Simulation summary

Formula & Symmetry & Case & Method & Result \\
\hline
Ca2Pd3Si & R-3m & - & MACE-MPA-0 (machine-learned potential) & formation energy -0.80 eV per atom \\
Mg$_{2}$HgO$_{3}$ & R$\bar{3}$m & - & LDA & calculated smallest direct gap 2.052 eV \\
GaSbSeTe2 & C2/m & - & r2SCAN+D3(BJ) & mean distance from the Ga site to its 6 nearest neighbours 2.967 Å \\
K$_2$RbH$_2$F & I4/mmm, no. 139 & - & PBEsol & bulk modulus 19 GPa \\
Zn2STe & P3m1 & +1% uniaxial strain along [11-20] & r2SCAN & calculated smallest direct gap 0.847 eV \\
BeZn$_{4}$Se$_{3}$Te$_{2}$ & Imm2 & uniaxial ε_[010] = -1.5%, ε$_{⊥}$ = 0 & PBEsol & static dielectric constant 10.3 \\
AgAuAl$_{2}$S$_{4}$ & I$\bar{4}$ & - & rSCAN & formation energy -0.83 eV per atom \\
VPd & P4/mmm & - & PBEsol & lowest optical phonon at the zone centre (negative if imaginary) 169.6 cm⁻¹ \\